Simulation summary

Task: estimate the AM05 result for Mg4La4N4S3O [Cm] (remark: doubtful: it includes the strain energy of another functional's geometry).
Answer: mixing energy relative to MgLaNO and MgLaNS in the Pmc21 structure 71.88 meV/atom

Q: What does vdW-DF2 give for Mg2La2N2SO [No. 6] (remark: doubtful: it includes the strain energy of another functional's geometry)?
A: The mixing energy relative to MgLaNO and MgLaNS in the Pmc21 structure is 61.77 meV/atom.